Calculated properties

| compound | symmetry | case | method | remark | result |
|---|---|---|---|---|---|
| tetragonal Pb1 Pd4 Sc4 Sn1 | P4/m, no. 83 | - | LAK | doubtful: it includes the strain energy of another functional's geometry | enthalpy of mixing ΔH$_{mix}$ from the P4/mbm end members Sc$_{2}$Pd$_{2}$Sn and Sc$_{2}$Pd$_{2}$Pb -0.701 meV per atom |
| hexagonal Se2 Sn1 Ta1 | P6$_{3}$/mmc, no. 194 | Hf on the Ta site (Hf$_\text{Ta}$), substitution level 1/8 | HISS | - | density of states within about 0.4 eV of the Fermi energy 0.327 states/eV per atom |